Task: estimate the GGA-PBE result for a neutral arsenic vacancy defect (next to 3 Al and 1 Ga) in Ga₃AlN₂As₂ (space group P3m1, trigonal) (32-atom supercell) (remark: doubtful).
Answer: DOS within ~0.4 eV of EF 0.181 states/eV per atom

Task: estimate the r²SCAN result for a neutral boron antisite on the lithium site in LiB₂C₄ (space group Amm2, orthorhombic) (28-atom supercell).
Answer: DOS within ~0.4 eV of EF 0.101 states/eV per atom